Calculations on C2 Pt1 Rb2 (space group #164) with r2SCAN yield a frequency of the highest polar LO mode of 554 1/cm.
With r²SCAN+rVV10, we obtain for SrAl2Cl8 (space group P2/c) a specific heat at constant volume at 298 K of 0.579 J/g·K.
Calculations on Al1 Nb6 Te1 (space group #200) with r2SCAN (remark: without LO-TO splitting) yield a maximum zone-center phonon frequency (no LO-TO splitting) of 284 1/cm.
Calculations on Ag2OF3 (space group P-1) with r²SCAN+rVV10 (remark: without LO-TO splitting) yield a maximum zone-center phonon frequency (no LO-TO splitting) of 1398 1/cm.
With r²SCAN+U, we obtain for Mg2 Mo1 O6 Ta1 (space group #146) (remark: without LO-TO splitting) a maximum zone-center phonon frequency (no LO-TO splitting) of 783 1/cm.
Calculations on Be1 Cd1 Te2 (space group #8) with HSE06 yield an electronic part of the relative permittivity (εel) of 7.10, a real part of the refractive index of 2.66, a birefringence δ of 0.072, an optical reflectivity at photon energies below Eg of 0.206 and an electronic contribution to the polarizability of 17.8 Å³ per formula unit.
Calculations on Mg2 N4 Si1 Ti1 (space group #31) (at 600 K) with r2SCAN yield a lattice contribution to the thermal conductivity parallel to a of 23 W/m·K, a b-axis lattice thermal conductivity of 18 W/m·K and a κL along c of 24 W/m·K.
With r²SCAN+rVV10, we obtain for Br2 Mg2 Se1 (space group #166) a phonon free energy Fph(50 K) of 29 meV per atom, a phonon free energy Fph(100 K) of 25 meV per atom, a phonon free energy Fph(200 K) of 4 meV per atom, a phonon free energy Fph(298 K) of -27 meV per atom, a phonon free energy Fph(600 K) of -167 meV per atom and a phonon free energy Fph(1000 K) of -411 meV per atom.
With r2SCAN, we obtain for magnesium sulfide (space group #160) (at 300 K) an a-axis lattice thermal conductivity of a single 100 nm grain of 18 W/m·K, an intragranular κ_lat along the b axis (grain size 100 nm) of 18 W/m·K and an intragrain lattice thermal conductivity along c for a grain size of 100 nm of 15 W/m·K.
Calculations on Y3O4Br (space group Cmcm) (at 300 K) with r2SCAN yield a median mean free path (MFP) of heat-conducting phonons of 13 nm, a thermal-conductivity-weighted median phonon group velocity of 2.5 km s⁻¹ and a median τph (heat carriers) of 5.7 ps.
Experiment gives ZnTe (F-43m) a zone-centre LO phonon of 25.5 meV (300 K). Calculations on wurtzite ZnTe (space group P63mc) with r²SCAN and r²SCAN+rVV10 yield a frequency of the highest polar LO mode of 209 1/cm.
With r²SCAN+rVV10, we obtain for AuAlTe (space group C2/m) (at 600 K) a 50% thermal conductivity accumulation frequency at 100 nm grain size of 35 1/cm and a 90% thermal conductivity accumulation frequency at 100 nm grain size of 83 1/cm.
With r2SCAN, we obtain for Al1 Hf2 Ni2 Sb1 (space group #122) a C11 of 268 GPa, a C12 of 77.8 GPa, a C13 of 75.6 GPa, a C33 of 262 GPa, a C44 of 83.0 GPa and a C66 of 83.1 GPa.
Calculations on Ge1 Hf1 Ni2 O6 (space group #146) (at 600 K) with r²SCAN+U yield a 50% thermal conductivity accumulation frequency at 100 nm grain size of 80 1/cm and a 90% thermal conductivity accumulation frequency at 100 nm grain size of 213 1/cm.
With r²SCAN+U+rVV10, we obtain for Br4 Mn1 Rb2 (space group #139) a net magnetic moment μ of 0.00 μB/atom.
Calculations on La1 Mo2 O8 Rb1 (space group #126) (at 600 K) with r2SCAN yield a 50% thermal conductivity accumulation frequency at 100 nm grain size of 54 1/cm and a 90% thermal conductivity accumulation frequency at 100 nm grain size of 208 1/cm.